Computed values

AuNiSb [F-43m] | WC | density of states within about 0.4 eV of the Fermi level: 0.566 states/eV per atom
SrAg4Zn [P-6m2] | optPBE-vdW | density of states within about 0.4 eV of the Fermi level: 0.387 states/eV per atom